pristine amorphous HfO2 surface, etch step *HfF2 + HF(g) → *HfF2-F + H (on 1 O), where F is shared with Hf (HF splitting its H-F bond; once the site has reacted with 2 HF), surface unit cell of 1.19 nm² | r²SCAN+rVV10 (remark: one patch of a glass that a learned potential made; the reference surface relaxed to a lower form; the site starts with other ligands than the equation's) | new Hf–F bond length in the product: 2.34 Å